DFT results

transition-state theory on r²SCAN+rVV10 predicts that the reaction RuCp2 → C10H9Ru* + H* (by C-H scission, with the H going to the surface's N; RuCp2 = bis(cyclopentadienyl)ruthenium) on bare TiN(100) slab (in-plane cell area 1.16 nm², pressure of the gas 10 Pa) (remark: this method missed its lab check on sticking probabilities; with estimated vibrations) has a log10 of the prefactor of the reaction from the adsorbed state in s⁻¹ at 250 °C of 12.4 and a log10 of the first-order rate constant for reaction of the adsorbed species, in s⁻¹, at 250 °C of 4.2.
transition-state theory on optB88-vdW//r²SCAN+rVV10 gives the reaction O-H* + MoOCl4 → O-MoCl4(OH)* on (0001) face of 4H-SiC with a single OH on every outermost silicon (in-plane cell area 0.98 nm², pressure of the gas 10 Pa) (remark: r2SCAN+rVV10 missed its lab check on sticking probabilities; a lower path may exist; an electron probably moves on adsorption; on the hexagonally stacked one of this polytype's two terraces; the product can fall back, so it assumes a further step that takes 1 s; with estimated vibrations) a log10 of the site-normalised net rate (s⁻¹) at 150 °C, parallel reactions not considered of -20.8, a log10 of the site-normalised net rate (s⁻¹) at 250 °C, parallel reactions not considered of -19.6, a log10 of the site-normalised net rate (s⁻¹) at 350 °C, parallel reactions not considered of -18.8 and a log10 of the site-normalised net rate (s⁻¹) at 450 °C, parallel reactions not considered of -18.2.
r²SCAN+rVV10 predicts that the reaction Al-O + NH3 → Al-NH2 + H-O of one molecule with one Al-O bond in Zr2Al2O7 (amorphous) (at one 1.96 Å bond picked as typical, with the attacked Al bonded to 5 O, and the leaving O to 1 Al and 2 Zr at angles of 102° and 139° to the bond, in the product) (remark: a learned potential made the glass; other bonds change too; the attacked bond doesn't fully break) has an interatomic distance from the attacked Al center to the leaving-group O of 2.39 angstrom, a distance between the attacked Al and the N of the molecule of 1.91 angstrom, a distance between the attacking molecule's nitrogen and the transferring hydrogen of 3.71 angstrom and an O···H distance (leaving atom to transferred atom) of 0.99 angstrom.
HISS predicts that the H–N complex (H_i–N_i) in m-HfO2 (net spin moment: 0 μB for charge 0, 1 μB for charge -1) (remark: a lower electronic state was found; one charge is never the lowest (negative U); the host also self-traps holes; such values missed their lab check) has a luminescence band width at 0 K for capture of a hole by the defect with charge -1 of 0.65 eV.
harmonic transition-state theory on RPBE//rev-vdW-DF2 predicts that the reaction Ni(cyclo[CCHCHCHCH])(Cp)* → Ni(Cp)* + cyclo[CCHCHCHCH]* on Ni-terminated δ-Ni2Si(100) (axes b < a < c) has a log10 k_fwd (s⁻¹) at 200 °C of 7.5, a log10 k_fwd (s⁻¹) at 300 °C of 8.4, a log10 k_fwd (s⁻¹) at 400 °C of 9.1 and a base-10 logarithm of the per-site reverse rate constant in s⁻¹ at 300 °C and unit coverages of 11.8.
HSE06 predicts that Cl_i in a-InGaZnO4 (quench rate 270 K/ps) (where the charge -1 state is a chloride ion with Cl bound to one In at 2.58 Å and another at 2.71 Å, Fermi energy at the conduction band edge, relative to half a Cl2 molecule) (remark: a learned potential made the glass; not checked against measurements; one site in one model) has a formation energy at charge -1 of -1.56 eV.
HSE06 on r²SCAN+rVV10 geometries gives the 180° domain wall on (110) in polar orthorhombic (Pca21) Hf0.5Zr0.5O2 (with the tetragonal pattern kept and the polar layers in register, cations ordered in planes that alternate along a) (remark: not checked against measurements) a domain-wall energy of 302.8 mJ/m² and an areal energy barrier for the whole domain wall to move by one step, oxygen not leaving its cation tetrahedron of 52.4 mJ/m².
ωB97X-D3(BJ) gives gaseous RuH2(CO)3 (name: tricarbonyldihydridoruthenium) a minimum C-Ru-H angle of 82 deg, a maximum bond angle θ(C-Ru-H) of 175 deg and an angle H-Ru-H of 87 deg.